DFT results

formula, system, method, remark, desorption energy of the etch product [eV]
β-ZrF4(100) with one added ZrF4 unit, "reaction Zr(hfac)3* + F* → ZrF(hfac)3(g) at the added Zr atom (originally bonded to 6 F), simulation cell with a 1.54 nm² cross-section parallel to the surface", ωB97M-V//r2SCAN+rVV10, not checked against measurements; crowded by its periodic images, 2.81
Rh(111) + adatom, "reaction Rh(hfac)2* → Rh(hfac)2(g) at the added Rh atom (originally bonded to 3 Rh), simulation cell with a 1.55 nm² cross-section parallel to the surface", rev-vdW-DF2//r2SCAN+rVV10, not checked against measurements; crowded by its periodic images; its electronic state is in doubt; r2SCAN+rVV10's magnetism here may be an artefact, 4.01
amorphous-state AlF3, "reaction Al(CH3)3* → Al vacancy + Al(CH3)3(g) at a top Al atom (originally bonded to 5 F), simulation cell with a 1.39 nm² cross-section parallel to the surface", rev-vdW-DF2//r2SCAN+rVV10, not checked against measurements; a state may be metastable; one site of one small amorphous model, 1.79
clean amorphous HfO2 surface, "reaction Hf(acac)4* + 4 H* (on O) → Hf vacancy holding 4 H + Hf(acac)4(g) at a top Hf atom (originally bonded to 5 O), simulation cell with a 1.19 nm² cross-section parallel to the surface", r2SCAN+rVV10, not checked against measurements; a state may be metastable; crowded by its periodic images; one patch of a glass that a learned potential made, 2.88
β-ZrF4(100), "reaction Zr(C2H5)* + 3 F* → Zr vacancy + ZrF3(C2H5)(g) at a top Zr atom (originally bonded to 6 F), 1.54 nm² cell", HSE06-D3(BJ)//r2SCAN+rVV10, not checked against measurements, 3.42
a-Al2O3 with an areal fluorine density of 7.2×10¹⁴ cm⁻², "reaction Al(hfac)3* → Al vacancy + Al(hfac)3(g) at a top Al atom (originally bonded to 2 O and 2 F), simulation cell with a 1.11 nm² cross-section parallel to the surface", HSE06-D3(BJ)//r2SCAN+rVV10, "not checked against measurements; a state may be metastable; crowded by its periodic images; one patch of a glass that a learned potential made; the surface is metastable, as it has a lower form", 1.24
YF3(010), "reaction Y(hfac)3* → Y vacancy + Y(hfac)3(g) at a top Y atom (originally bonded to 8 F), 1.66 nm² cell", HSE06-D3(BJ)//r2SCAN+rVV10, not checked against measurements; a state may be metastable; crowded by its periodic images, 2.87
bare wz-ZnO(10-10), "reaction Zn(OiPr)2* + 2 H* (on O) → Zn vacancy holding 2 H + Zn(OiPr)2(g) at a top Zn atom (originally bonded to 3 O), simulation cell with a 1.34 nm² cross-section parallel to the surface", HSE06-D3(BJ)//r2SCAN+rVV10, not checked against measurements, 3.90